Calculated properties

DFT-r2SCAN run on B2 NiGa (Pm-3m) finished: D_calc = 8.95 g/cm^3, E_compound − E_competing phases = 40 meV per atom, atomisation energy per atom = 4.11 eV per atom, density of states at the Fermi energy = 0.40 per eV per atom
r2SCAN+rVV10 run on Li3YBr6 (C2/m) finished: D_calc = 3.82 g/cm^3, atomisation energy per atom = 3.69 eV per atom
r2SCAN+rVV10 run on Ce2Th3N6H2 (R-3m) finished: D_calc = 8.83 g/cm^3, E_compound − E_competing phases = 37 meV per atom, atomisation energy per atom = 6.29 eV per atom
DFT-r2SCAN run on arsenolite (As4O6) finished: D_calc = 3.72 g/cm^3, E_compound − E_competing phases = -114 meV per atom, atomisation energy per atom = 4.11 eV per atom [experiment: density = 3.87 g/cm³ (cubic), cohesive energy = 4.1007 eV per atom (arsenolite, 0 K)]
r2SCAN+rVV10 run on RhO2H (R-3m) finished: D_calc = 6.22 g/cm^3, E_compound − E_competing phases = 65 meV per atom, atomisation energy per atom = 4.46 eV per atom
DFT-r2SCAN run on AlMoReO8 (P-1) finished: D_calc = 4.61 g/cm^3, E_compound − E_competing phases = 7 meV per atom, atomisation energy per atom = 5.80 eV per atom
r2SCAN+rVV10 run on BaZrPt2 (Pmmn) finished: D_calc = 10.67 g/cm^3, E_compound − E_competing phases = 168 meV per atom, atomisation energy per atom = 5.96 eV per atom, density of states at the Fermi energy = 0.61 per eV per atom
DFT-r2SCAN run on ilmenite-type LiTaO3 finished: D_calc = 7.00 g/cm^3, E_compound − E_competing phases = 52 meV per atom, atomisation energy per atom = 6.48 eV per atom [experiment: LiTaO3 (3m, R3c): density = 7.45 g/cm³ (single crystal)]
DFT-r2SCAN run on NaCl-type ThS finished: D_calc = 9.36 g/cm^3, E_compound − E_competing phases = -126 meV per atom, atomisation energy per atom = 6.49 eV per atom, density of states at the Fermi energy = 0.63 per eV per atom [experiment: density = 9.5 g/cm³ (cubic, 293 K), cohesive energy = 6.55 eV per atom (heat of atomization)]
r2SCAN+rVV10 run on breithauptite (NiSb) (P63/mmc) finished: D_calc = 8.85 g/cm^3, atomisation energy per atom = 4.13 eV per atom, density of states at the Fermi energy = 0.42 per eV per atom [experiment: density = 8.75 g/cm³ (300 K)]
DFT-r2SCAN run on KGaGeTe4 (I-4) finished: D_calc = 4.33 g/cm^3, E_compound − E_competing phases = 29 meV per atom, atomisation energy per atom = 2.86 eV per atom
r2SCAN+rVV10 run on SnSiS4 (C2/m) finished: D_calc = 3.37 g/cm^3, atomisation energy per atom = 4.02 eV per atom
r2SCAN+rVV10 run on Sr3Sn4Se7 (Cm) finished: D_calc = 5.28 g/cm^3, atomisation energy per atom = 4.02 eV per atom
DFT-PBEsol run on TbNi2B6 (Immm) finished: D_calc = 7.10 g/cm^3, density of states at the Fermi energy = 0.28 per eV per atom
DFT-r2SCAN run on SrCa4O5 (I4/m) finished: D_calc = 3.76 g/cm^3, atomisation energy per atom = 5.58 eV per atom
DFT-r2SCAN run on Sc3RhO6 (R-3) finished: D_calc = 4.77 g/cm^3, E_compound − E_competing phases = 5 meV per atom, atomisation energy per atom = 6.57 eV per atom
DFT-r2SCAN run on BaPaF7 (P2_1/m) finished: D_calc = 5.91 g/cm^3, E_compound − E_competing phases = 5 meV per atom, atomisation energy per atom = 5.78 eV per atom
DFT-r2SCAN run on La2Pd2Cd (P4/mbm) finished: D_calc = 8.10 g/cm^3, E_compound − E_competing phases = -21 meV per atom, atomisation energy per atom = 4.22 eV per atom, density of states at the Fermi energy = 0.62 per eV per atom
DFT-r2SCAN run on Ba4Al2Hf2O11 (R-3m) finished: D_calc = 6.63 g/cm^3, E_compound − E_competing phases = 42 meV per atom, atomisation energy per atom = 6.53 eV per atom
DFT-r2SCAN run on GaAcO3 (Pm-3m) finished: D_calc = 9.33 g/cm^3, atomisation energy per atom = 5.94 eV per atom
DFT-r2SCAN run on In2Zr4N3 (P-3m1) finished: D_calc = 7.41 g/cm^3, E_compound − E_competing phases = 53 meV per atom, atomisation energy per atom = 6.03 eV per atom, density of states at the Fermi energy = 0.45 per eV per atom
DFT-r2SCAN run on LaPt2In (P6_3/mmc) finished: D_calc = 12.13 g/cm^3, E_compound − E_competing phases = 5 meV per atom, atomisation energy per atom = 5.45 eV per atom, density of states at the Fermi energy = 0.49 per eV per atom
r2SCAN+rVV10 run on HfSiSe (P4/nmm) finished: D_calc = 8.74 g/cm^3, E_compound − E_competing phases = -62 meV per atom, atomisation energy per atom = 5.86 eV per atom, density of states at the Fermi energy = 0.09 per eV per atom [experiment: density = 8.65 g/cm³ (tetragonal, X-ray density)]
r2SCAN+rVV10 run on Zr4Te3 (C2/m) finished: D_calc = 6.75 g/cm^3, E_compound − E_competing phases = 39 meV per atom, atomisation energy per atom = 5.40 eV per atom, density of states at the Fermi energy = 0.67 per eV per atom
DFT-r2SCAN run on ZrMnAs (P-62m) finished: D_calc = 7.32 g/cm^3, E_compound − E_competing phases = 26 meV per atom, atomisation energy per atom = 4.79 eV per atom, density of states at the Fermi energy = 0.51 per eV per atom
r2SCAN+rVV10 run on Sr2ZnN2 (I4/mmm) finished: D_calc = 4.76 g/cm^3, E_compound − E_competing phases = -146 meV per atom, atomisation energy per atom = 3.80 eV per atom
DFT-PBE run on RbKSi2H6 (R3m) finished: D_calc = 1.70 g/cm^3, E_compound − E_competing phases = 40 meV per atom, atomisation energy per atom = 2.53 eV per atom
DFT-PBE run on Sc3Si2 (P4/mbm) finished: D_calc = 3.28 g/cm^3, E_compound − E_competing phases = 49 meV per atom, atomisation energy per atom = 5.03 eV per atom, density of states at the Fermi energy = 1.07 per eV per atom
DFT-r2SCAN run on NbIrSn (P-62m) finished: D_calc = 12.19 g/cm^3, E_compound − E_competing phases = 391 meV per atom, atomisation energy per atom = 5.87 eV per atom, density of states at the Fermi energy = 0.18 per eV per atom
DFT-PBEsol run on Ho2NiAu2Sb2 (P-4m2) finished: D_calc = 11.34 g/cm^3, density of states at the Fermi energy = 0.45 per eV per atom
DFT-r2SCAN run on orthorhombic CaSnO3 finished: D_calc = 5.55 g/cm^3, E_compound − E_competing phases = -24 meV per atom, atomisation energy per atom = 5.27 eV per atom [experiment: density = 5.572 g/cm³ (perovskite type, X-ray cell volume)]
DFT-r2SCAN run on MgIr2B2 (Fddd) finished: D_calc = 10.44 g/cm^3, E_compound − E_competing phases = -12 meV per atom, atomisation energy per atom = 6.16 eV per atom, density of states at the Fermi energy = 0.08 per eV per atom